First-principles data

According to PBE with spin-orbit coupling, self-consistent, HfMnP (space group Pnma) has a self-consistent anisotropy constant K in PBE of 0.14 MJ/m³ and a self-consistent anisotropy energy per magnetic atom in PBE of 0.037 meV.
At the PBE with spin-orbit coupling, self-consistent level, CuAu-I-type platinum manganese shows a self-consistent anisotropy constant K in PBE of 0.32 MJ/m³ and a self-consistent anisotropy energy per magnetic atom in PBE of 0.059 meV.